crystal; system; functional; remark; result
amorphous mixed oxide of indium, gallium and zinc in the atomic proportions 1:2:1; "O atom (bonded to 1 In, 1 Ga and 2 Zn; 3.80 Å from the defect) at interstitial H (charge -1; as a hydroxyl; nearest metals Zn at 2.5 Å, Zn at 2.5 Å, Zn at 2.5 Å, Ga at 3.2 Å and Ga at 3.2 Å)"; r2SCAN meta-GGA; "such values missed their lab check; a learned potential made the glass; metals trap two of the electrons, and in HSE06 such forms are almost never as stable as charge +1; includes a lasting rearrangement of the glass"; "¹⁷O quadrupolar coupling constant C_Q -2.86 MHz; η (EFG) 0.45"
In-Zn-O in the amorphous phase (In:Zn at. ratio 1:3); "O atom (bonded to 3 In and 1 Zn; 3.62 Å from the defect) at an O vacancy (charge 0; the missing O was bonded to 1 In and 3 Zn; nearest metals Zn at 1.7 Å, Zn at 1.9 Å, In at 2.2 Å, Zn at 2.4 Å and Zn at 3.1 Å)"; r2SCAN meta-GGA; "such values missed their lab check; a learned potential made the glass; it may ionize in a larger cell"; "¹⁷O quadrupolar coupling constant C_Q 3.35 MHz; η (EFG) 0.73"
amorphous InGaZnO4; "O atom (bonded to 3 In and 1 Zn; 2.72 Å from the defect) at an O vacancy holding two H (charge +2; as one H on metal and a hydroxyl; the missing O was bonded to 3 In and 1 Ga; nearest metals In at 2.1 Å, In at 2.2 Å, Ga at 2.3 Å, In at 2.4 Å and Ga at 3.4 Å)"; HSE06 on r2SCAN geometries; "such values missed their lab check; a learned potential made the glass"; ¹⁷O quadrupolar coupling constant C_Q 4.73 MHz
In-Zn-O in the amorphous phase (In:Zn at. ratio 1:1); "O atom (bonded to 2 In and 2 Zn; 3.76 Å from the defect) at an O vacancy (charge 0; the missing O was bonded to 1 In and 3 Zn; nearest metals In at 1.5 Å, Zn at 1.7 Å, Zn at 2.4 Å, Zn at 2.4 Å and In at 3.4 Å)"; LAK on r2SCAN geometries; "such values missed their lab check; a learned potential made the glass"; ¹⁷O quadrupolar coupling constant C_Q 3.14 MHz
amorphous In-Ga-Zn oxide (In:Ga:Zn = 1:4:1); "O atom (bonded to 2 Ga and 1 Zn; 3.36 Å from the defect) at an O vacancy (charge 0; the missing O was bonded to 1 In and 1 Ga; nearest metals Ga at 1.6 Å, In at 1.7 Å, Ga at 2.8 Å, Zn at 3.0 Å and Ga at 3.7 Å)"; HSE06 on r2SCAN geometries; "such values missed their lab check; a learned potential made the glass"; ¹⁷O quadrupolar coupling constant C_Q 6.05 MHz
amorphous mixed oxide of indium, gallium and zinc in the atomic proportions 10:1:1; O atom (bonded to 3 In and 1 Zn at 2.04 to 2.41 Å), defect-free quenched configuration #3; LAK on r2SCAN geometries; "such values missed their lab check; a learned potential made the glass"; ¹⁷O quadrupolar coupling constant C_Q -1.39 MHz
amorphous mixed oxide of indium, gallium and zinc in the atomic proportions 5:1:6; "O atom (bonded to 1 In and 3 Zn; 2.61 Å from the defect) at an O vacancy (charge +2; the missing O was bonded to 2 In and 1 Zn; nearest metals Zn at 2.1 Å, In at 2.4 Å, In at 2.4 Å, Zn at 3.0 Å and In at 3.3 Å)"; LAK on r2SCAN geometries; "such values missed their lab check; a learned potential made the glass; includes a lasting rearrangement of the glass"; ¹⁷O quadrupolar coupling constant C_Q 4.48 MHz
In-Ga-O in the amorphous phase (In:Ga at. ratio 2:1); O atom (bonded to 2 In and 1 Ga at 1.86 to 2.29 Å), defect-free quenched configuration #1; r2SCAN meta-GGA; "such values missed their lab check; a learned potential made the glass"; "¹⁷O quadrupolar coupling constant C_Q 5.81 MHz; η (EFG) 0.48"
In-Zn-O in the amorphous phase (In:Zn at. ratio 2:1); "O atom (bonded to 3 In; 2.88 Å from the defect) at interstitial H (charge -1; as a hydroxyl; nearest metals In at 2.5 Å, In at 2.8 Å, In at 2.8 Å, In at 3.1 Å and In at 3.4 Å)"; HSE06 on r2SCAN geometries; "such values missed their lab check; a learned potential made the glass; metals trap two of the electrons, and in HSE06 such forms are almost never as stable as charge +1; includes a lasting rearrangement of the glass"; ¹⁷O quadrupolar coupling constant C_Q 5.36 MHz
In-Ga-O in the amorphous phase (In:Ga at. ratio 3:1); "O atom (neighbours In at 2.11 Å (which has 5 O), In at 2.16 Å (5 O), In at 2.25 Å (5 O), In at 2.37 Å (5 O); 2.83 Å from the defect) at an O vacancy holding one H (charge +1; as H on metal; the missing O was bonded to 4 In; nearest metals In at 2.1 Å, In at 2.2 Å, In at 2.3 Å, In at 3.0 Å and Ga at 3.3 Å)"; r2SCAN meta-GGA; "such values missed their lab check; a learned potential made the glass; the sign means little, as η is near 1"; "¹⁷O quadrupolar coupling constant C_Q 2.24 MHz; η (EFG) 0.91"
Ga-Zn-O in the amorphous phase (Ga:Zn at. ratio 1:1); O atom (bonded to 1 Ga and 2 Zn at 1.84 to 2.03 Å), defect-free quenched configuration #1; HSE06 on r2SCAN geometries; "such values missed their lab check; a learned potential made the glass"; ¹⁷O quadrupolar coupling constant C_Q 3.87 MHz
Ga2O3 in the amorphous state; "O atom (bonded to 3 Ga; 3.51 Å from the defect) at an O vacancy holding one H (charge +1; as H on metal; the missing O was bonded to 3 Ga; nearest metals Ga at 1.9 Å, Ga at 2.2 Å, Ga at 2.3 Å, Ga at 3.3 Å and Ga at 3.7 Å)"; r2SCAN meta-GGA; "such values missed their lab check; a learned potential made the glass"; "¹⁷O quadrupolar coupling constant C_Q 6.32 MHz; η (EFG) 0.21"
amorphous mixed oxide of indium, gallium and zinc in the atomic proportions 4:1:1; "O atom (bonded to 3 In and 1 Ga; 2.48 Å from the defect) at an O vacancy (charge 0; the missing O was bonded to 2 In and 2 Ga; nearest metals Ga at 1.5 Å, Ga at 1.7 Å, In at 2.3 Å, In at 2.4 Å and Ga at 3.4 Å)"; LAK on r2SCAN geometries; "such values missed their lab check; a learned potential made the glass; the structure isn't a minimum in HSE06"; ¹⁷O quadrupolar coupling constant C_Q 2.86 MHz
amorphous mixed oxide of indium, gallium and zinc in the atomic proportions 5:1:3; O atom (bonded to 3 In and 1 Ga at 2.13 to 2.20 Å), defect-free quenched configuration #4; r2SCAN meta-GGA; "such values missed their lab check; a learned potential made the glass"; "¹⁷O quadrupolar coupling constant C_Q -1.79 MHz; η (EFG) 0.29"
amorphous In-Ga-Zn oxide (In:Ga:Zn = 2:2:1); O atom (bonded to 1 In, 2 Ga and 1 Zn at 1.84 to 2.24 Å), defect-free, quenched sample 8; LAK on r2SCAN geometries; "such values missed their lab check; a learned potential made the glass"; ¹⁷O quadrupolar coupling constant C_Q -2.82 MHz
In-Zn-O in the amorphous phase (In:Zn at. ratio 1:5); "O atom (bonded to 4 Zn; 3.27 Å from the defect) at interstitial H (charge -1; as H on metal; nearest metals Zn at 1.6 Å, In at 2.1 Å, Zn at 2.6 Å, Zn at 3.2 Å and Zn at 3.2 Å)"; LAK on r2SCAN geometries; "such values missed their lab check; a learned potential made the glass; usually not the lowest form at this charge"; ¹⁷O quadrupolar coupling constant C_Q -2.16 MHz
Ga-Zn-O in the amorphous phase (Ga:Zn at. ratio 1:2); "O atom (bonded to 2 Ga and 2 Zn; 3.02 Å from the defect) at interstitial H (charge +1; as a hydroxyl; nearest metals Zn at 2.3 Å, Zn at 2.4 Å, Ga at 2.5 Å, Zn at 2.5 Å and Zn at 2.6 Å)"; r2SCAN meta-GGA; "such values missed their lab check; a learned potential made the glass"; "¹⁷O quadrupolar coupling constant C_Q -2.60 MHz; η (EFG) 0.71"
amorphous mixed oxide of indium, gallium and zinc in the atomic proportions 2:1:2; O atom (bonded to 1 In and 2 Ga at 1.86 to 2.35 Å), defect-free quenched configuration #2; r2SCAN meta-GGA; "such values missed their lab check; a learned potential made the glass"; "¹⁷O quadrupolar coupling constant C_Q -2.82 MHz; η (EFG) 0.72"
amorphous mixed oxide of indium, gallium and zinc in the atomic proportions 3:1:2; "O atom (bonded to 3 In and 1 Ga; to 2 In and 1 Zn without the defect; 3.95 Å from the defect) at interstitial H (charge -1; as a hydroxyl; nearest metals In at 2.6 Å, In at 2.7 Å, In at 3.0 Å, In at 3.0 Å and In at 3.1 Å)"; r2SCAN meta-GGA; "such values missed their lab check; a learned potential made the glass; the structure isn't a minimum in HSE06; it may ionize in a larger cell; metals trap two of the electrons, and in HSE06 such forms are almost never as stable as charge +1; includes a lasting rearrangement of the glass"; "¹⁷O quadrupolar coupling constant C_Q -3.00 MHz; η (EFG) 0.87"
amorphous mixed oxide of indium, gallium and zinc in the atomic proportions 1:3:6; O atom (bonded to 1 Ga and 3 Zn at 1.92 to 2.09 Å), defect-free quenched configuration #2; r2SCAN meta-GGA; "such values missed their lab check; a learned potential made the glass"; "¹⁷O quadrupolar coupling constant C_Q -1.72 MHz; η (EFG) 0.24"
amorphous In2O3; "O atom (bonded to 3 In; 2.93 Å from the defect) at an O vacancy holding one H (charge +1; as H on metal; the missing O was bonded to 3 In; nearest metals In at 2.2 Å, In at 2.2 Å, In at 2.3 Å, In at 3.8 Å and In at 3.8 Å)"; r2SCAN meta-GGA; "such values missed their lab check; a learned potential made the glass"; "¹⁷O quadrupolar coupling constant C_Q 5.09 MHz; η (EFG) 0.69"
amorphous In-Ga-Zn oxide (In:Ga:Zn = 3:2:1); O atom (bonded to 1 In, 1 Ga and 1 Zn at 1.86 to 2.16 Å), defect-free, quenched sample 1; HSE06 on r2SCAN geometries; "such values missed their lab check; a learned potential made the glass; the sign means little, as η is near 1"; ¹⁷O quadrupolar coupling constant C_Q 3.56 MHz
amorphous mixed oxide of indium, gallium and zinc in the atomic proportions 1:1:2; O atom (bonded to 1 In and 2 Zn at 1.94 to 2.04 Å), defect-free quenched configuration #1; r2SCAN with semicore states; "such values missed their lab check; a learned potential made the glass; the sign means little, as η is near 1"; ¹⁷O quadrupolar coupling constant C_Q -4.90 MHz
amorphous mixed oxide of indium, gallium and zinc in the atomic proportions 2:1:1; "O atom (bonded to 1 In, 1 Ga and 2 Zn; 3.51 Å from the defect) at interstitial H (charge +1; as a hydroxyl; nearest metals Zn at 2.4 Å, In at 2.6 Å, Zn at 2.6 Å, Ga at 2.7 Å and In at 2.8 Å)"; LAK on r2SCAN geometries; "such values missed their lab check; a learned potential made the glass; includes a lasting rearrangement of the glass"; ¹⁷O quadrupolar coupling constant C_Q 4.26 MHz
amorphous In-Ga-Zn oxide (In:Ga:Zn = 1:3:2); "O atom (bonded to 2 Ga and 1 Zn; 2.94 Å from the defect) at an O vacancy (charge 0; the missing O was bonded to 3 Ga; nearest metals Ga at 1.4 Å, Ga at 1.7 Å, Ga at 2.1 Å, Ga at 3.5 Å and Ga at 3.5 Å)"; LAK on r2SCAN geometries; "such values missed their lab check; a learned potential made the glass"; ¹⁷O quadrupolar coupling constant C_Q 4.51 MHz
amorphous Ga-Zn oxide (Ga:Zn = 1:5); O atom (bonded to 1 Ga and 3 Zn at 1.86 to 2.08 Å), defect-free, quenched sample 1; LAK on r2SCAN geometries; "such values missed their lab check; a learned potential made the glass"; ¹⁷O quadrupolar coupling constant C_Q -1.88 MHz
amorphous In-Ga-Zn oxide (In:Ga:Zn = 1:1:4); "O atom (neighbours Ga at 1.80 Å (which has 4 O), Zn at 1.97 Å (4 O), In at 2.30 Å (6 O); 2.45 Å from the defect) at interstitial H (charge -1; as H on metal; nearest metals In at 1.8 Å, Ga at 2.4 Å, Zn at 2.6 Å, Zn at 2.7 Å and Ga at 3.3 Å)"; r2SCAN meta-GGA; "such values missed their lab check; a learned potential made the glass; usually not the lowest form at this charge"; "¹⁷O quadrupolar coupling constant C_Q -3.96 MHz; η (EFG) 0.87"
Ga-Zn-O in the amorphous phase (Ga:Zn at. ratio 5:1); "O atom (bonded to 3 Ga; 3.25 Å from the defect) at an O vacancy holding one H (charge -1; as H on metal; the missing O was bonded to 2 Ga and 2 Zn; nearest metals Ga at 1.4 Å, Ga at 1.7 Å, Ga at 2.1 Å, Ga at 3.0 Å and Ga at 3.6 Å)"; r2SCAN meta-GGA; "such values missed their lab check; a learned potential made the glass; metals trap two of the electrons, and in HSE06 such forms are almost never as stable as charge +1; the sign means little, as η is near 1"; "¹⁷O quadrupolar coupling constant C_Q -4.25 MHz; η (EFG) 0.90"
In-Zn-O in the amorphous phase (In:Zn at. ratio 5:1); "O atom (bonded to 3 In; 3.15 Å from the defect) at an O vacancy (charge 0; the missing O was bonded to 4 In; nearest metals In at 2.1 Å, In at 2.2 Å, In at 2.6 Å, In at 2.7 Å and Zn at 3.3 Å)"; HSE06 on r2SCAN geometries; "such values missed their lab check; a learned potential made the glass; the structure isn't a minimum in HSE06"; ¹⁷O quadrupolar coupling constant C_Q 6.57 MHz
amorphous Ga-Zn oxide (Ga:Zn = 2:1); "O atom (bonded to 2 Ga and 2 Zn; to 2 Ga and 1 Zn without the defect; 3.42 Å from the defect) at an O vacancy holding one H (charge +1; as H on metal; the missing O was bonded to 3 Ga; nearest metals Ga at 1.9 Å, Ga at 2.4 Å, Ga at 2.6 Å, Ga at 3.0 Å and Zn at 3.3 Å)"; LAK on r2SCAN geometries; "such values missed their lab check; a learned potential made the glass; includes a lasting rearrangement of the glass"; ¹⁷O quadrupolar coupling constant C_Q 4.11 MHz
In-Ga-O in the amorphous phase (In:Ga at. ratio 1:1); "O atom (bonded to 4 In; 3.53 Å from the defect) at interstitial H (charge -1; as H on metal; nearest metals Ga at 1.5 Å, In at 1.9 Å, In at 3.1 Å, Ga at 3.2 Å and Ga at 3.2 Å)"; HSE06 on r2SCAN geometries; "such values missed their lab check; a learned potential made the glass; usually not the lowest form at this charge; the sign means little, as η is near 1"; ¹⁷O quadrupolar coupling constant C_Q 2.83 MHz